Benchmark for HgIn2Te4 (I-4)

Lattice constant a
- calculated, DFT (LDA): 6.137 Å
- expt.: 6.186 Å (defect chalcopyrite, 298 K, structure assignment marked uncertain)
- expt.: 6.21 Å (tetragonal, chalcopyrite type)

Density
- calculated, DFT (LDA): 6.785 g/cm³
- expt.: 6.3 g/cm³ (defect chalcopyrite, structure assignment marked uncertain)
- expt.: 6.595 g/cm³ (tetragonal, chalcopyrite type, calculated from lattice parameters)
- expt.: 6.34 g/cm³ (tetragonal, chalcopyrite type, directly measured)